Calculated properties

CaZn2N2 [P-3m1], (01-11) surface plane, N termination above CaZn2, from the bulk band edges
functional: hybrid DFT (HSE06)
IP: 3.27 eV

La5Si2P2 [Cmce], neutral lanthanum vacancy (V_La), site 4a at 0 0 0, La-rich
functional: r2SCAN+rVV10
E_form: 1.61 eV

SrAs2O4 [C2/m]
functional: r2SCAN+rVV10
single-layer electron affinity: 1.84 eV
monolayer thickness excluding van der Waals radii: 5.61 Å
center-to-center distance between adjacent layers in the bulk: 8.91 Å
nearest atom-pair distance across the interlayer gap: 3.51 Å

CuAl [Pmma], (001) surface plane, Al termination above Cu
functional: DFT (r2SCAN)
E_vac − E_F: 4.40 eV

BaSrMnWO6 [F-43m], (110) surface, ending in 2 O over BaSrMnWO2
functional: r2SCAN+U
filled surface-state level above E_v: 0.35 eV
directionally averaged tensile surface stress: 0.9 N/m

Ti2AsTe6 [C2/m]
functional: r2SCAN+rVV10
monolayer thickness excluding van der Waals radii: 3.54 Å
center-to-center distance between adjacent layers in the bulk: 6.67 Å
nearest atom-pair distance across the interlayer gap: 3.76 Å

BaRh2 [Fd-3m], (100) surface, ending in Ba over 2 Rh
functional: DFT (r2SCAN)
E_vac − E_F: 2.17 eV

Ag2HgSnTe3S [Cm], lanthanum replacing mercury (La_Hg)
functional: DD-RSH-CAM
(+/0) level relative to the valence band maximum: 0.64 eV
(+/0) level's depth below the conduction band minimum: 0.00 eV

CuSnF6 [P-1], (032) surface plane, 3 F termination above CuSn
functional: DFT (r2SCAN)
surface energy σ: 0.71 J/m²

Fe7Co [C2/m], (010) surface plane, Fe7Co termination above Fe7Co
functional: DFT (r2SCAN)
E_vac − E_F: 4.89 eV

MnP-type PdGe [Pnma], neutral palladium vacancy (V_Pd), Pd-rich
functional: DFT (r2SCAN)
defect formation energy without geometry optimisation: 1.95 eV
change in total magnetization: 0.0 μB

InAlSb2 [R3m], interstitial H
functional: hybrid DFT (HSE06)
(+/-) level relative to the valence band maximum: 0.48 eV
(+/-) level's depth below the conduction band minimum: 0.68 eV

LiCrSi2O6 pyroxene [P2_1/c], (100) surface plane, half a layer of O termination above O, Si, Si, O, 2 O and LiCr, from the bulk band edges
functional: r2SCAN+U
CBM depth below vacuum: 3.72 eV

baddeleyite-type HfO2, silicon-strontium pair (Si_Hf–Sr_Hf)
functional: hybrid DFT (HSE06)
remark: the host may rearrange around Si_Hf–Sr_Hf(+1); a lower state of Si_Hf–Sr_Hf(+1) may be missing; the host may rearrange around Sr_Hf(0)
E_b (positive = bound) for Si_Hf⁺ + Sr_Hf⁰ ⇌ (Si_Hf–Sr_Hf)⁺: 1.63 eV

cubic CdTe, silver-chlorine pair (Ag_Cd–Cl_Te)
functional: hybrid DFT (HSE06)
remark: shallow levels aren't counted
stable charge state for all Fermi levels in the gap: 0 e

wurtzite AlN [P6_3mc], oxygen-oxygen pair (O_N–O_N)
functional: PBE0
metastable (0/-) level relative to the valence band maximum: 5.86 eV
metastable (-/2-) level relative to the valence band maximum: 5.82 eV